DFT results

crystal & symmetry & case & functional & remark & result \\
\hline
SiC & F$\bar{4}$3m & interstitial Cu at the (110) antiphase boundary, translated along the interface relative to the ideal geometry, total charge +1 & DFT (r2SCAN) & not checked against measurements; the reference site may not be converged & segregation energy for the most stable site in the planar fault, with negative values meaning binding 0.068 eV; ΔE$_{seg}$ (most favorable site near the fault, negative = segregation favored) -0.030 eV \\
Ru & Fm-3m & Li on Ru's site at the intrinsic stacking fault on (111) & PBEsol on rescaled r2SCAN geometries (VASP) & not checked against measurements & E$_{seg}$ at the site nearest the fault plane, negative for binding 0.172 eV; ΔE$_{seg}$ (most favorable site near the fault, negative = segregation favored) -0.099 eV \\